Calculated properties

rubidium lithium gallium fluoride Rb2LiGaF6 (space group R-3m, No. 166), (0001)-oriented surface, a half layer of Li termination above RbF3, from the bulk band edges / HSE06 hybrid DFT / E_vac − E_CBM -0.90 eV
8H-SiC (space group P63mc), interstitial C / HSE06 hybrid DFT / (+2/+1) thermodynamic transition level above the valence band edge 1.00 eV / (+2/+1) thermodynamic transition level below the conduction band edge 1.66 eV
Ag2CdSiO4(110) slab (space group I-4, No. 82), a half layer of AgCd termination above O, from the bulk band edges / r2SCAN meta-GGA / E_vac − E_CBM 4.63 eV
RhAl0.733Zn0.267 (space group Pm-3m, No. 221), chemically disordered alloy / r2SCAN meta-GGA / volume 13.2 Å³/atom